crystal; space group; functional; remark; E_f [eV per atom]
AlIn3N4; Pm, no. 6; DFT-PBEsol; -; -0.36
AgNaCl2; P4/mmm, no. 123; DFT (LDA); doubtful: it includes the strain energy of another functional's geometry; -1.28